r2SCAN meta-GGA run on CaBiO2I in Cmcm finished: calculated direct-gap volume deformation potential aV = -2.98 eV, bulk modulus (K) = 40.7 GPa
r2SCAN meta-GGA run on cubic Ba2NdRuO6 in Fm-3m, 99Ru Mössbauer spectrum finished: Ru IS vs. Ru metal = 0.11 mm/s, Ru Mössbauer quadrupole coupling constant e²qQ = 0.00 mm/s, Ru-site Vzz = 0.026 ×10²¹ V/m², asymmetry parameter η of the Ru EFG tensor = 0.00
r2SCAN+U run on trigonal RaFeRuO6 in P312 finished: E_hull = 78 meV atom⁻¹, mass per unit volume = 6.01 g cm⁻³, formation energy with SOC = -1.643 eV per atom
r2SCAN+rVV10 run on monoclinic La6Sn2BiTe3 in C2/m finished: PDOS(EF) of lanthanum 5d orbitals per eV per atom of La = 0.35, PDOS(EF) of lanthanum 4f orbitals per eV per atom of La = 0.050, PDOS(EF) of tin 5s orbitals per eV per atom of Sn = 0.001, PDOS(EF) of tin 5p orbitals per eV per atom of Sn = 0.12, PDOS(EF) of bismuth 6s orbitals per eV per atom of Bi = 0.001, PDOS(EF) of bismuth 6p orbitals per eV per atom of Bi = 0.062
r2SCAN meta-GGA run on orthorhombic Ba2SrAlGe2 in Ibam finished: logarithmic volume derivative of the magnetic moment = 0.51, bulk modulus (K) = 26.7 GPa
r2SCAN+rVV10 run on rhombohedral Bi3Se4 in R-3m (remark: elastically unstable) finished: elastic constant C11 = 55.9 GPa, elastic constant C12 = 59.4 GPa, elastic constant C13 = 26.8 GPa, elastic constant C33 = 34.8 GPa, elastic constant C44 = 20.5 GPa, elastic constant C14 = 9.1 GPa
r2SCAN meta-GGA run on hexagonal W2Co3Rh3 in P-6m2 finished: average QTAIM atomic volume of W = 13.5 Å3, average QTAIM atomic volume of Co = 11.2 Å3, average QTAIM atomic volume of Rh = 14.5 Å3
r2SCAN+rVV10 run on monoclinic C6H10F6N2Si in P2/c finished: number of electrons in occupied 2p states per C atom = 2.8, DOS-weighted average of E − E_VBM over occupied C 2p states = -3.99 eV, number of electrons in occupied 2p states per F atom = 5.7, DOS-weighted average of E − E_VBM over occupied F 2p states = -3.39 eV
r2SCAN+rVV10 run on La2SbS in P-3m1 finished: number of electrons in occupied 5d states per La atom = 2.0, DOS-weighted average of E − EF over occupied La 5d states = -2.87 eV, number of electrons in occupied 4f states per La atom = 0.2, DOS-weighted average of E − EF over occupied La 4f states = -1.99 eV, number of electrons in occupied 5s states per Sb atom = 1.5, DOS-weighted average of E − EF over occupied Sb 5s states = -8.85 eV
r2SCAN+rVV10 shifted to the HSE06 gap run on AgMg2AlTe4 in I-42m finished: ordinary refractive index at 589 nm = 2.69, refractive index n in the crystallographic c direction at λ = 589 nm = 2.64
r2SCAN meta-GGA run on tetragonal Au2PdIn in P4/mmm finished: elastic constant C11 = 160 GPa, elastic constant C12 = 139 GPa, elastic constant C13 = 131 GPa, elastic constant C33 = 162 GPa, elastic constant C44 = 27.7 GPa, elastic constant C66 = 38.9 GPa
r2SCAN meta-GGA run on orthorhombic Sc3Pd2Ga7 in Cmmm finished: nearest-neighbour Ga–Ga distance = 2.41 angstrom, distance between the nearest palladium and gallium atoms = 2.41 angstrom, distance between the nearest scandium and gallium atoms = 2.84 angstrom